We ran r2SCAN on KNi2Se2(100) [I4/mmm, No. 139] (3.9 Å thin film) and found that its work function is 4.44 eV.
We ran r2SCAN+D3(BJ) on Ga3Te2S [C2/m, No. 12] and found that its mean distance from S to its 3 nearest neighbours is 2.385 Å.
When MgCdZnO3(11-20) [P3m1, No. 156] (6.7 Å thin film) is calculated with PBE, the surface energy is 0.81 J/m².
We ran PBE on ordered W0.5Mo0.5Si2 [C2/m, No. 12] and found that its lowest optical phonon at the zone centre (negative if imaginary) is 114.2 cm⁻¹.
When V_{Pb}⁰ in Pb2ScNbO6 [Amm2, No. 38] (30-atom supercell, elemental reference states) is calculated with SevenNet-l3i5+D3(BJ) (machine-learned potential), the formation energy is 4.08 eV.
When tetragonal LaC2(001) (16.3 Å thin film) is calculated with r2SCAN+D3(BJ), the work function is 3.98 eV.
When RbBS3 [P21/c, No. 14] is calculated with r2SCAN, the mean distance from S to its nearest neighbour is 1.924 Å.
We ran r2SCAN on v_{V}⁰ in ZrVP [Pnma, No. 62] (24 atoms per supercell) and found that its mean outward shift of the defect site's first shell of neighbours is 0.005 Å and its largest shift of a host atom is 0.065 Å.
When NaLiH4N2(010) [Fdd2, No. 43] (10.5 Å thin film) is calculated with PBE (remark: doubtful: it includes the strain energy of another functional's geometry), the surface energy is 0.17 J/m².
When a 2D sheet of Ta3VSe8 [C2/m, No. 12] (2-layer slab) is calculated with r2SCAN, the work function is 4.99 eV.
We ran PBE on the (100) surface of In2SeS [Pmn21] (6.1 Å film) and found that its mean distance to the nearest neighbour is 2.508 Å, its distance between the film's outermost nuclei is 4.657 Å and its shortest distance between two atoms is 2.388 Å.
When HfTa2C3 [P-3m1, No. 164] is calculated with PET-OMat-S (machine-learned potential), the volume is 11.6 Å³ per atom.